We ran r²SCAN on CuAu₆ (space group P4/mmm, No. 123) and found that its unscreened plasma energy of free electrons is 5.98 eV, its plasmonic quality −ε1/ε2 at 633 nm is 1.1, its sunlight absorbed by an opaque piece is 27 %, its daylight through a 10 nm film is 38 %, its width of hyperbolic range is 0.00 eV and its mean interband ε2 from 800 to 2500 nm is 41. We ran r²SCAN on MgIn₈Sn₂ (space group C2/m, No. 12) and found that its unscreened plasma energy of free electrons is 4.80 eV, its least unscreened plasma energy over polarisations is 3.90 eV, its lowest plasmon is 11.38 eV, its plasmonic quality −ε1/ε2 at 633 nm is 0.98, its sunlight absorbed by an opaque piece is 22 % and its daylight through a 10 nm film is 15 %. We ran r²SCAN on Pd2Zn (space group I4/mmm) and found that its unscreened plasma energy of free electrons is 6.79 eV, its plasmonic quality −ε1/ε2 at 633 nm is 0.54, its sunlight absorbed by an opaque piece is 34 %, its daylight through a 10 nm film is 30 %, its width of hyperbolic range is 0.00 eV and its mean interband ε2 from 800 to 2500 nm is 17. When Ba2Pd4InSn3 (space group P-4m2) is calculated with r²SCAN, the unscreened plasma energy of free electrons is 4.16 eV, the least unscreened plasma energy over polarisations is 3.43 eV, the lowest plasmon is 10.99 eV, the plasmonic quality −ε1/ε2 at 633 nm is 1.0, the sunlight absorbed by an opaque piece is 36 % and the daylight through a 10 nm film is 45 %. When BaNiRuAs₂ (space group I4̄m2, No. 119) is calculated with r²SCAN, the unscreened plasma energy of free electrons is 3.74 eV, the least unscreened plasma energy over polarisations is 2.96 eV, the lowest plasmon is 13.04 eV, the plasmonic quality −ε1/ε2 at 633 nm is 0.05, the sunlight absorbed by an opaque piece is 52 % and the daylight through a 10 nm film is 42 %. When Hf4GeP (space group P4/mcc) is calculated with r²SCAN, the unscreened plasma energy of free electrons is 3.79 eV, the least unscreened plasma energy over polarisations is 2.24 eV, the lowest plasmon is 18.97 eV, the sunlight absorbed by an opaque piece is 46 %, the daylight through a 10 nm film is 24 % and the width of hyperbolic range is 0.00 eV. We ran r²SCAN on BaBi(CO₃)₂ (space group C2/c, No. 15) and found that its unscreened plasma energy of free electrons is 2.41 eV, its least unscreened plasma energy over polarisations is 0.18 eV, its lowest plasmon is 2.50 eV, its width of clear window above plasmon is 1.28 eV, its sunlight absorbed by an opaque piece is 67 % and its daylight through a 10 nm film is 99 %. When Y7Ir2Se2 (space group Imm2) is calculated with r²SCAN, the unscreened plasma energy of free electrons is 1.45 eV, the least unscreened plasma energy over polarisations is 0.90 eV, the lowest plasmon is 14.73 eV, the sunlight absorbed by an opaque piece is 52 %, the daylight through a 10 nm film is 42 % and the width of hyperbolic range is 0.00 eV. When MnCo₂Zn (space group P4/mmm, No. 123) is calculated with r²SCAN, the unscreened plasma energy of free electrons is 3.39 eV, the least unscreened plasma energy over polarisations is 1.87 eV, the lowest plasmon is 14.00 eV, the sunlight absorbed by an opaque piece is 43 %, the daylight through a 10 nm film is 20 % and the width of hyperbolic range is 0.00 eV. When LaRh5Sb2 (space group Immm) is calculated with r²SCAN, the unscreened plasma energy of free electrons is 3.58 eV, the least unscreened plasma energy over polarisations is 3.23 eV, the lowest plasmon is 13.77 eV, the plasmonic quality −ε1/ε2 at 633 nm is 0.17, the sunlight absorbed by an opaque piece is 40 % and the daylight through a 10 nm film is 22 %. We ran r²SCAN on Pd₅AuSb (space group P4/mmm, No. 123) and found that its unscreened plasma energy of free electrons is 5.86 eV, its least unscreened plasma energy over polarisations is 5.59 eV, its lowest plasmon is 22.29 eV, its plasmonic quality −ε1/ε2 at 633 nm is 0.45, its sunlight absorbed by an opaque piece is 35 % and its daylight through a 10 nm film is 28 %. When Ba₂Ga₃Ge (space group Fmmm, No. 69) is calculated with r²SCAN, the unscreened plasma energy of free electrons is 1.66 eV, the least unscreened plasma energy over polarisations is 1.30 eV, the lowest plasmon is 10.95 eV, the sunlight absorbed by an opaque piece is 56 %, the daylight through a 10 nm film is 35 % and the width of hyperbolic range is 0.00 eV. We ran r²SCAN on Nb₅Mo₄Pt (space group P4/mmm, No. 123) and found that its unscreened plasma energy of free electrons is 4.70 eV, its least unscreened plasma energy over polarisations is 4.54 eV, its lowest plasmon is 11.18 eV, its plasmonic quality −ε1/ε2 at 633 nm is 0.30, its sunlight absorbed by an opaque piece is 33 % and its daylight through a 10 nm film is 17 %. We ran r²SCAN+rVV10 on BaPtAuBi2 (space group P21/m) and found that its unscreened plasma energy of free electrons is 3.49 eV, its least unscreened plasma energy over polarisations is 2.51 eV, its lowest plasmon is 11.00 eV, its sunlight absorbed by an opaque piece is 45 %, its daylight through a 10 nm film is 30 % and its width of hyperbolic range is 0.00 eV. We ran r²SCAN on BaCa5Mg4 (space group P4/mmm) and found that its unscreened plasma energy of free electrons is 3.92 eV, its least unscreened plasma energy over polarisations is 2.74 eV, its lowest plasmon is 9.03 eV, its plasmonic quality −ε1/ε2 at 633 nm is 0.89, its sunlight absorbed by an opaque piece is 31 % and its daylight through a 10 nm film is 48 %. When Ca₂NiZn₂ (space group C2/m, No. 12) is calculated with r²SCAN, the unscreened plasma energy of free electrons is 3.67 eV, the least unscreened plasma energy over polarisations is 2.86 eV, the lowest plasmon is 11.22 eV, the plasmonic quality −ε1/ε2 at 633 nm is 0.60, the sunlight absorbed by an opaque piece is 33 % and the daylight through a 10 nm film is 32 %. When Sr₂RhAuAl₄ (space group Amm2, No. 38) is calculated with r²SCAN, the unscreened plasma energy of free electrons is 3.85 eV, the least unscreened plasma energy over polarisations is 3.17 eV, the lowest plasmon is 12.70 eV, the plasmonic quality −ε1/ε2 at 633 nm is 0.51, the sunlight absorbed by an opaque piece is 42 % and the daylight through a 10 nm film is 45 %. We ran r²SCAN on TiNi₃Al₂ (space group P3̄m1, No. 164) and found that its unscreened plasma energy of free electrons is 3.36 eV, its least unscreened plasma energy over polarisations is 3.29 eV, its lowest plasmon is 16.80 eV, its sunlight absorbed by an opaque piece is 46 %, its daylight through a 10 nm film is 27 % and its width of hyperbolic range is 0.00 eV. We ran r²SCAN on Ba2MgAu3As4 (space group P-4m2) and found that its unscreened plasma energy of free electrons is 3.75 eV, its least unscreened plasma energy over polarisations is 0.97 eV, its lowest plasmon is 11.93 eV, its sunlight absorbed by an opaque piece is 55 %, its daylight through a 10 nm film is 36 % and its width of hyperbolic range is 0.38 eV. When BaIrPd₂In₄ (space group R3̄m, No. 166) is calculated with r²SCAN, the unscreened plasma energy of free electrons is 4.37 eV, the least unscreened plasma energy over polarisations is 2.43 eV, the lowest plasmon is 11.09 eV, the plasmonic quality −ε1/ε2 at 633 nm is 0.36, the sunlight absorbed by an opaque piece is 45 % and the daylight through a 10 nm film is 41 %. We ran r²SCAN on Hf₄MnPd (space group P4/mmm, No. 123) and found that its unscreened plasma energy of free electrons is 3.79 eV, its least unscreened plasma energy over polarisations is 2.93 eV, its lowest plasmon is 16.04 eV, its plasmonic quality −ε1/ε2 at 633 nm is 0.06, its sunlight absorbed by an opaque piece is 42 % and its daylight through a 10 nm film is 23 %. When La4ScTe5 (space group I4/mmm) is calculated with r²SCAN+rVV10, the unscreened plasma energy of free electrons is 3.81 eV, the least unscreened plasma energy over polarisations is 3.09 eV, the lowest plasmon is 13.96 eV, the sunlight absorbed by an opaque piece is 55 %, the daylight through a 10 nm film is 71 % and the width of hyperbolic range is 0.00 eV. When ScAu (space group P21/m) is calculated with r²SCAN, the unscreened plasma energy of free electrons is 3.95 eV, the least unscreened plasma energy over polarisations is 3.19 eV, the lowest plasmon is 12.11 eV, the plasmonic quality −ε1/ε2 at 633 nm is 0.57, the sunlight absorbed by an opaque piece is 40 % and the daylight through a 10 nm film is 38 %. When La₄RuRh (space group C2/c, No. 15) is calculated with r²SCAN, the unscreened plasma energy of free electrons is 3.09 eV, the least unscreened plasma energy over polarisations is 2.12 eV, the lowest plasmon is 10.97 eV, the plasmonic quality −ε1/ε2 at 633 nm is 0.04, the sunlight absorbed by an opaque piece is 44 % and the daylight through a 10 nm film is 28 %. We ran r²SCAN on Sc₂GaS₄ (space group Fd3̄m, No. 227) and found that its unscreened plasma energy of free electrons is 2.36 eV, its lowest plasmon is 1.48 eV, its width of clear window above plasmon is 0.00 eV, its sunlight absorbed by an opaque piece is 73 %, its daylight through a 10 nm film is 87 % and its mean interband ε2 from 800 to 2500 nm is 4.8. When HfNi₃Ga₂ (space group P6₃/mmc, No. 194) is calculated with r²SCAN, the unscreened plasma energy of free electrons is 4.05 eV, the least unscreened plasma energy over polarisations is 2.86 eV, the lowest plasmon is 14.99 eV, the sunlight absorbed by an opaque piece is 44 %, the daylight through a 10 nm film is 27 % and the width of hyperbolic range is 0.00 eV. When Sc₂InGa₂ (space group P4/mbm, No. 127) is calculated with r²SCAN, the unscreened plasma energy of free electrons is 3.54 eV, the least unscreened plasma energy over polarisations is 3.31 eV, the lowest plasmon is 13.91 eV, the sunlight absorbed by an opaque piece is 45 %, the daylight through a 10 nm film is 23 % and the width of hyperbolic range is 0.00 eV. When Ag₅GeTe₆ (space group C2/m, No. 12) is calculated with r²SCAN+rVV10, the unscreened plasma energy of free electrons is 4.23 eV, the least unscreened plasma energy over polarisations is 4.08 eV, the lowest plasmon is 15.05 eV, the plasmonic quality −ε1/ε2 at 633 nm is 0.35, the sunlight absorbed by an opaque piece is 36 % and the daylight through a 10 nm film is 45 %. We ran r²SCAN on In3AsS2 (space group Immm) and found that its unscreened plasma energy of free electrons is 5.18 eV, its least unscreened plasma energy over polarisations is 4.34 eV, its lowest plasmon is 2.00 eV, its width of clear window above plasmon is 0.00 eV, its sunlight absorbed by an opaque piece is 46 % and its daylight through a 10 nm film is 62 %. When ScMo₁₃P₉ (space group P6̄m2, No. 187) is calculated with r²SCAN, the unscreened plasma energy of free electrons is 2.45 eV, the least unscreened plasma energy over polarisations is 2.00 eV, the lowest plasmon is 22.44 eV, the sunlight absorbed by an opaque piece is 40 %, the daylight through a 10 nm film is 18 % and the width of hyperbolic range is 0.00 eV. We ran r²SCAN on FePt₄Au (space group P4/mmm, No. 123) and found that its unscreened plasma energy of free electrons is 6.85 eV, its least unscreened plasma energy over polarisations is 4.76 eV, its plasmonic quality −ε1/ε2 at 633 nm is 0.60, its sunlight absorbed by an opaque piece is 28 %, its daylight through a 10 nm film is 19 % and its width of hyperbolic range is 0.00 eV. We ran r²SCAN on ordered Hf₀.₂₅Zr₀.₇₅Al₂ (space group R3m, No. 160) and found that its unscreened plasma energy of free electrons is 1.83 eV, its lowest plasmon is 16.60 eV, its sunlight absorbed by an opaque piece is 42 %, its daylight through a 10 nm film is 16 %, its width of hyperbolic range is 0.00 eV and its mean interband ε2 from 800 to 2500 nm is 38.